Calculated properties

With DFT-r2SCAN, we obtain for tetragonal Ti2FePt9 (P4/mmm) (remark: not the ground state) a near-Fermi-level density of states (DOS, window half-width ≈ 0.4 eV) of 0.555 states/eV per atom, a degree of spin polarisation around E_F of -28.31 %, a modulus of rigidity (Hill average) of 108.1 GPa, a polycrystalline Young's modulus (Hill) of 284.1 GPa, an elastic constant C11 of 359.0 GPa and an elastic constant C12 of 202.9 GPa.
Calculations on Mn2B (Fddd) (+3% biaxial strain in the (100) plane, other dimensions held) with TPSS yield a near-Fermi-level density of states (DOS, window half-width ≈ 0.4 eV) of 1.113 states/eV per atom.
With DFT-r2SCAN, we obtain for monoclinic PtNiGe2 (Pm) ((100)-plane biaxial strain: -1.2%) a near-Fermi-level density of states (DOS, window half-width ≈ 0.4 eV) of 0.310 states/eV per atom, a strain energy per atom of 3.341 meV per atom and a ⟨σ_∥⟩ (tension positive) of -2.932 GPa.
Calculations on tetragonal CrPt9Ag2 (P4/mmm) with HISS yield a near-Fermi-level density of states (DOS, window half-width ≈ 0.4 eV) of 0.503 states/eV per atom, a degree of spin polarisation around E_F of 3.99 % and a largest single-site spin moment (m_max) of 3.292 Bohr magnetons.
Calculations on layered lithium titanium disulfide (P-3m1) with LAK yield a near-Fermi-level density of states (DOS, window half-width ≈ 0.4 eV) of 0.462 states/eV per atom.
With DFT-PBEsol, we obtain for trigonal W3Cr3C2N4 (P3m1) a near-Fermi-level density of states (DOS, window half-width ≈ 0.4 eV) of 0.685 states/eV per atom, a degree of spin polarisation around E_F of 31.65 % and a largest single-site spin moment (m_max) of 2.435 Bohr magnetons.
With DFT (LDA), we obtain for Na2CoSe2 (Ibam) (spins 120° spiral) a near-Fermi-level density of states (DOS, window half-width ≈ 0.4 eV) of 0.781 states/eV per atom and a largest single-site spin moment (m_max) of 0.854 Bohr magnetons.
Calculations on orthorhombic Sc2ZrNiCu2Ga3 (Amm2) with DFT-PBEsol yield a near-Fermi-level density of states (DOS, window half-width ≈ 0.4 eV) of 0.521 states/eV per atom.
Calculations on Be8HfTi3 (Fmmm) (on the lattice of Be8HfZr3) with DFT-HSE06 yield a near-Fermi-level density of states (DOS, window half-width ≈ 0.4 eV) of 0.518 states/eV per atom.
With optB88-vdW, we obtain for orthorhombic MnFe4Pt3Pd4 (Pmmm) (remark: not the ground state) a near-Fermi-level density of states (DOS, window half-width ≈ 0.4 eV) of 0.910 states/eV per atom, a degree of spin polarisation around E_F of -54.63 % and a largest single-site spin moment (m_max) of 3.687 Bohr magnetons.
Calculations on trigonal Nb2SSeTe2 (P3m1) with DFT-r2SCAN yield a near-Fermi-level density of states (DOS, window half-width ≈ 0.4 eV) of 0.729 states/eV per atom.
Calculations on In5AlN4P2 (P3m1) (+2% uniaxial strain along [11-20], other dimensions held) with DFT-r2SCAN yield a near-Fermi-level density of states (DOS, window half-width ≈ 0.4 eV) of 0.078 states/eV per atom, a strain energy per atom of 3.062 meV per atom and an applied uniaxial stress (σ > 0 for tension) of 2.904 GPa.
Calculations on Ni5AuIn9 (P31m) with HSE12s yield a near-Fermi-level density of states (DOS, window half-width ≈ 0.4 eV) of 0.228 states/eV per atom.
With r2SCAN-L, we obtain for tetragonal MgAu4Sb2 (P42/mnm) a near-Fermi-level density of states (DOS, window half-width ≈ 0.4 eV) of 0.287 states/eV per atom.
Calculations on orthorhombic MnCr6Al6 (Immm) with DFT (LDA) yield a near-Fermi-level density of states (DOS, window half-width ≈ 0.4 eV) of 0.887 states/eV per atom and a largest single-site spin moment (m_max) of 3.057 Bohr magnetons.
Calculations on PdRuF6 (P-3) with optPBE-vdW yield a near-Fermi-level density of states (DOS, window half-width ≈ 0.4 eV) of 0.553 states/eV per atom, a degree of spin polarisation around E_F of -38.35 % and a largest single-site spin moment (m_max) of 0.958 Bohr magnetons.
Calculations on In2Ga2ZnCuO8 (Pm) with DFT (LDA) yield a near-Fermi-level density of states (DOS, window half-width ≈ 0.4 eV) of 0.179 states/eV per atom, a degree of spin polarisation around E_F of -69.12 % and a largest single-site spin moment (m_max) of 0.578 Bohr magnetons.
With DFT (LDA), we obtain for Y3Co4As4 (Immm) a near-Fermi-level density of states (DOS, window half-width ≈ 0.4 eV) of 0.761 states/eV per atom.
With HSEsol, we obtain for tetragonal YTiZr6Cu4 (I4mm) a near-Fermi-level density of states (DOS, window half-width ≈ 0.4 eV) of 0.459 states/eV per atom.
With r2SCAN+D3(BJ), we obtain for trigonal TiPt4S4Se6 (P3m1) ([1-100]–[0001] shear strain: +4.5%) a near-Fermi-level density of states (DOS, window half-width ≈ 0.4 eV) of 0.186 states/eV per atom, a strain energy per atom of 2.257 meV per atom and a shear stress τ of 0.726 GPa.
Calculations on NiPd7B4 (Cm) with SOGGA yield a near-Fermi-level density of states (DOS, window half-width ≈ 0.4 eV) of 0.294 states/eV per atom.
Calculations on orthorhombic Fe3Pt2PdNi6 (Pmm2) (P = 10 GPa) with DFT-r2SCAN yield a near-Fermi-level density of states (DOS, window half-width ≈ 0.4 eV) of 0.649 states/eV per atom, a degree of spin polarisation around E_F of -57.10 % and a largest single-site spin moment (m_max) of 3.283 Bohr magnetons.
With DFT (LDA), we obtain for monoclinic Ir2Bi5O12 (C2/m) ([001]–[010] shear strain: +2.25%) a near-Fermi-level density of states (DOS, window half-width ≈ 0.4 eV) of 0.324 states/eV per atom.
With TM, we obtain for trigonal Ge5SSe5Te4 (P3m1) a near-Fermi-level density of states (DOS, window half-width ≈ 0.4 eV) of 0.453 states/eV per atom.
With HISS, we obtain for tetragonal Ca7Bi3O2 (I4/mmm) a near-Fermi-level density of states (DOS, window half-width ≈ 0.4 eV) of 0.328 states/eV per atom.
Calculations on orthorhombic Pt2Al (Pnma) ((010)-plane biaxial strain: +1.2%) with DFT-PBEsol yield a near-Fermi-level density of states (DOS, window half-width ≈ 0.4 eV) of 0.371 states/eV per atom, a strain energy per atom of 3.483 meV per atom and a ⟨σ_∥⟩ (tension positive) of 3.101 GPa.
Calculations on Sn3Pb3C4Ge2 (Pmm2) (-3% uniaxial strain along [100]) with WC yield a near-Fermi-level density of states (DOS, window half-width ≈ 0.4 eV) of 0.170 states/eV per atom.
With r2SCAN+rVV10, we obtain for trigonal HfPt4Se7Te3 (P3m1) a near-Fermi-level density of states (DOS, window half-width ≈ 0.4 eV) of 0.262 states/eV per atom.
With r2SCAN-L, we obtain for orthorhombic CaAg5AlGa (Cmcm) a near-Fermi-level density of states (DOS, window half-width ≈ 0.4 eV) of 0.321 states/eV per atom.
Calculations on orthorhombic V11Ir (Immm) with optB88-vdW yield a near-Fermi-level density of states (DOS, window half-width ≈ 0.4 eV) of 1.255 states/eV per atom.
Calculations on hexagonal Hf2Zr2C2SeS (P-6m2) (ordered, space group P-6m2, 37% unlike pairs) with DFT-PBEsol yield a near-Fermi-level density of states (DOS, window half-width ≈ 0.4 eV) of 0.201 states/eV per atom and an energy relative to the P-6m2 ordering with 32% unlike pairs of 1.049 meV per atom.
Calculations on monoclinic Pd8Pb2Bi (C2/m) with optB88-vdW yield a near-Fermi-level density of states (DOS, window half-width ≈ 0.4 eV) of 0.517 states/eV per atom.